formula & system & theory & remark & result \\
\hline
OH-terminated amorphous HfO$_{2}$ (6.7 OH nm⁻²) & reaction [C4H9O3P]H* + MoO2Cl2 → [C4H9O3P]MoOCl2(OH)* at a full inhibitor layer of butylphosphonic acid (bound by BuPO3H2 + OH* → PC4H10O3* + H2O; 3.3 per nm²), less one molecule per cell,, 1.19 nm² of surface per supercell & r²SCAN+rVV10 & one patch of a glass that a learned potential made & partial charge of the reacting H atom at the transition state from Bader analysis 0.64 e; partial charge of the reacting Mo atom at the transition state from Bader analysis 2.53 e \\
β-Si$_{3}$N$_{4}$(0001) bearing 6.0 NH$_{2}$ groups and 6.0 NH groups per nm² & reaction Hf-N-H* + SiH2Cl2 → Hf-N-SiH2Cl* + HCl (next cycle's ligand exchange; following N-H* + HfCl4 → N-HfCl3* + HCl and then N-HfCl3* + NH3 → N-HfCl2(NH2)* + HCl and then N-HfCl2(NH2)* + NH3 → N-HfCl(NH2)2* + HCl and then N-HfCl(NH2)2* + NH3 → N-Hf(NH2)3* + HCl; the grafted Hf is bonded to one N and two NH2 of the surface), slab model with a 1.50 nm² lateral cell & r²SCAN+rVV10 & other bonds change too; the saddle covers only part of the step & QTAIM (Bader) charge of the reacting H atom at the transition state 0.49 e; QTAIM (Bader) charge of the reacting Si atom at the transition state 2.92 e; QTAIM (Bader) charge of the reacting Cl atom at the transition state -0.81 e \\
amorphous SiO2 with 4.1 OH per nm² & reaction O-H* + O-SiPh(OMe)2* → (O)2SiPh(OMe)* + MeOH (later ligand exchange; following O-H* + SiPh(OMe)3 → O-SiPh(OMe)2* + MeOH; the grafted Si is bonded to one O of the surface), 1.45 nm² cell & r²SCAN+rVV10 & one patch of a glass that a learned potential made & QTAIM (Bader) charge of the reacting H atom at the transition state 0.64 e; QTAIM (Bader) charge of the reacting Si atom at the transition state 3.20 e \\